First-principles data

Q: What does HSE give for N on As's site next to interstitial H in zinc-blende GaAs (space group F-43m) (charge 0, spin 1/2, about C3v symmetry, nucleus: As with 4 Ga at 2.45 to 2.46 Å, 10.3 Å from the atom with the most spin, mean of 3 alike) (remark: the isotropic part lacks core polarization; in a test radical the isotropic part was over 25% off the all-electron value)?
A: The Fermi contact hyperfine constant of ⁷⁵As is 6.39 MHz and the axial hyperfine interaction parameter b for ⁷⁵As (where A∥ = a + 2b) is 0.23 MHz.